amorphous SiO2 with 4.1 OH per nm², reaction Ru(tmm)(CO)3 → Ru(tmm)(CO)2* + CO (Ru(tmm)(CO)3 = tricarbonyl(trimethylenemethane)ruthenium) at a full inhibitor layer of benzotriazole (bound by benzotriazole + OH* → C6H4N3* + H2O; 2.1 per nm²), 1.45 nm² cell, gas at 10 Pa / transition-state theory on optB88-vdW//r2SCAN+rVV10 (remark: not checked against measurements; an unconfirmed saddle; one patch of a glass that a learned potential made; the slab has a lower form; with estimated vibrations) / log10(k/s⁻¹) from the adsorbed state at 250 °C: -9.4
diamond cubic Si (space group Fd-3m, no. 227), oxygen–nitrogen complex (O_i–N_Si), charge -1, C1 symmetry, local vibrational mode: the highest of 4, an asymmetric Si-O-Si stretch / r²SCAN / kinetic energy distribution (KED) fraction for the O atom in the defect: 0.80 / fraction of the mode's kinetic energy on a Si atom 1.62 Å from the defect's O atom: 0.12 / fraction of the mode's kinetic energy on a Si atom 1.64 Å from the defect's O atom: 0.08 / tilt of the defect O atom's oscillation direction away from ⟨111⟩: 4 °